Calculations on barium yttrium scandium oxide (BaYSc<sub>2</sub>O<sub>5</sub>) (P4/mmm) with PBE yield a formation energy of -3.18 eV/atom.

With PBE, we obtain for YAsTe (Pnma) a formation energy of -1.20 eV/atom.

Calculations on potassium selenide (K<sub>4</sub>Se<sub>3</sub>) (R-3m) with r2SCAN+rVV10 yield a formation energy of -1.16 eV/atom.

With r2SCAN+rVV10, we obtain for Bi<sub>3</sub>TlO<sub>4</sub>Cl<sub>2</sub> (P4/mmm) a formation energy of -1.36 eV/atom.